Within r2SCAN, SrY2Al9 [R-3m] is found to have a density of electronic states g(E) within roughly 0.4 eV on either side of the Fermi level of 0.431 states/eV per atom.
VCrRu2 [P4/mmm] was studied in BLYP, where its density of electronic states g(E) within roughly 0.4 eV on either side of the Fermi level equals 1.319 states/eV per atom, its electron spin polarization in an energy window around EF equals 50.23 % and its largest single-site spin moment (m_max) equals 2.387 μB.
monoclinic Ca3NbO4 [P2/c] (on the lattice of Ca3VO4) was studied in WC, where its density of electronic states g(E) within roughly 0.4 eV on either side of the Fermi level equals 0.204 states/eV per atom.
monoclinic Sc6As3TeSe2 [C2/m] was studied in HSE03, where its density of electronic states g(E) within roughly 0.4 eV on either side of the Fermi level equals 0.371 states/eV per atom and its ΔE_mix vs. R-3m Sc2AsSe and R-3m Sc2AsTe equals 12.64 meV atom⁻¹.
Within BLYP, tetragonal Ba2Sr2Cd4Si3Ge [I4mm] is found to have a density of electronic states g(E) within roughly 0.4 eV on either side of the Fermi level of 0.234 states/eV per atom.
cubic Sc3AlO [Pm-3m] was studied in rev-vdW-DF2, where its density of electronic states g(E) within roughly 0.4 eV on either side of the Fermi level equals 0.670 states/eV per atom.
orthorhombic LaAg2ZnIn [Cmcm] was studied in LDA, where its density of electronic states g(E) within roughly 0.4 eV on either side of the Fermi level equals 0.665 states/eV per atom.
Within r2SCAN, trigonal Ge11C5 [P3m1] is found to have a density of electronic states g(E) within roughly 0.4 eV on either side of the Fermi level of 0.144 states/eV per atom.